- Co3Mn3Si2(11-20) surface (space group R3m), 3.9 Å film: DFT (PBEsol) theoretical band gap 0.00 eV
- Zn2MgSr (space group R-3m): MACE-MPA-0 (machine-learned potential) bulk modulus 31 GPa
- NiMn3Ta2 (space group R-3m): DFT (PBEsol) density of states within about 0.4 eV of the Fermi level 0.976 states/eV per atom
- HfCuP2 (space group P4/nmm): WC bulk modulus 153 GPa
- Hf3Ge2 (space group P4/mbm), Sn-on-Hf substitution (4-fold site), 1 in 18: PET-OMat-S (machine-learned potential) substitution energy 1.86 eV
- Zn6Ag5La3 (space group C2/m), neutral antisite Ag on the La sublattice (17-fold site), 28-atom cell, from the pure elements: r²SCAN+D4 formation energy 2.22 eV
- In3Ru(100) surface (space group Pnma), 10.9 Å film: vdW-DF2 density of states within about 0.2 eV of the Fermi level 0.577 states/eV per atom
- InZn3Ag3 (space group P6_3/m), neutral antisite Zn on the Ag sublattice, 28-atom cell: DFT (PBEsol) (remark: doubtful) density of states within about 0.4 eV of the Fermi level 0.231 states/eV per atom
- ZnC (space group P-3m1), neutral C vacancy, 36-atom cell: r²SCAN+rVV10 (remark: doubtful) density of states within about 0.4 eV of the Fermi level 0.196 states/eV per atom
- TaCo2B4 (space group Immm): DFT (r2SCAN) formation energy -0.48 eV/atom
- ScY5P2As3Sb (space group Cm): PET-OMat-S (machine-learned potential) volume 24.3 Å³/atom
- chalcopyrite copper indium telluride, Cd-on-Cu substitution, 1 in 8: r²SCAN+D3(BJ)-ATM theoretical widest gap near the Fermi level 0.377 eV, theoretical gap between filled and empty levels 0.000 eV [expt.: undoped CuInTe2 (chalcopyrite, I-42d): band gap = 0.95 eV (298 K)]
- Ga2AgLiSe4 (space group I-4), Te-on-Se substitution, 1 in 20: DFT (r2SCAN) lattice constant a 5.970 Å, lattice constant c 10.95 Å, mean distance from the doped site to its 4 nearest neighbours 2.667 Å, change in volume per atom 1.204 %
- double perovskite strontium copper tungstate(100) surface, 10.7 Å film: DFT (PBEsol) work function 5.41 eV
- ZnCa(110) surface (space group Pm-3m), 15.3 Å film: DFT (r2SCAN) density of states within about 0.2 eV of the Fermi level 0.744 states/eV per atom
- ordered Mg1.5Zn0.5In(110) surface (space group P4/mmm), 8.9 Å film: WC density of states within about 0.2 eV of the Fermi level 0.428 states/eV per atom
- Al7Cr (space group Fm-3m), neutral Cr monovacancy, 32-atom cell: HISS density of states within about 0.4 eV of the Fermi level 0.289 states/eV per atom, spin polarisation near the Fermi level 6.62 %, net spin moment of the cell 11.54 μB, largest spin moment on one atom 3.827 μB
- ordered ScHf0.75Zr0.25IrCo (space group P-43m): DFT (PBEsol) formation energy -0.68 eV/atom
- Mg3Y3Pt2Cu (space group P31m): rMS-RPBEl density of states within about 0.4 eV of the Fermi level 0.717 states/eV per atom
- ordered AlP0.5As0.5(100) surface (space group Pca2_1), 3.4 Å film: sX-LDA (remark: doubtful: it includes the strain energy of another functional's geometry) surface energy 0.58 J/m2
- Mn3Ta2Hf(110) surface (space group P4/mmm), 6.5 Å film: hybrid DFT (HSE06) theoretical band gap 0.00 eV
- InTeS (space group Cmcm), Sb-on-Te substitution, 1 in 12: WC (remark: doubtful: it includes the strain energy of another functional's geometry) substitution energy 0.34 eV
- Sc6N5 (space group C2/m): SevenNet-l3i5 (machine-learned potential) formation energy -1.80 eV/atom
- Pd12NbZrSb2 (space group I4/mmm): hybrid DFT (HSE06) density of states within about 0.4 eV of the Fermi level 0.357 states/eV per atom, energy of mixing from ZrPd6Sb and NbPd6Sb in the P4/mmm structure -1.582 meV/atom
- IrFeTi2 (space group P4/mmm), neutral antisite Fe on the Ti sublattice, 32-atom cell: DFT (PBEsol) mean outward shift of the defect site's first shell of neighbours -0.015 Å, largest shift of a host atom 0.094 Å
- Al3BN2P2(11-20) surface (space group P3m1), 8.2 Å film: rev-vdW-DF2 ionization potential 5.06 eV
- CuCeCsS3 (space group Cmcm), La-on-Ce substitution, 1 in 6: DFT (r2SCAN) substitution energy 0.84 eV
- TiTa2C2 (space group C2/c): BEEF-vdW density of states within about 0.4 eV of the Fermi level 0.504 states/eV per atom
- SrCuGa2Al (space group I-4m2), (100) surface, 8.4 Å film: r²SCAN+SOC density of states within about 0.2 eV of the Fermi level 0.484 states/eV per atom
- AlGa6Y (space group P4/mmm), neutral Ga monovacancy (site 1 of 2), 64-atom cell: DFT (PBEsol) density of states within about 0.4 eV of the Fermi level 0.409 states/eV per atom
- KNa2P (space group Pmmn), (100) surface, 19.6 Å film: DFT (LDA) electron affinity 3.28 eV
- ordered Mg0.5Zn0.5S0.5Se0.5(10-10) surface (space group P6_3mc), 10.4 Å film: hybrid DFT (HSE06) ionization potential 6.30 eV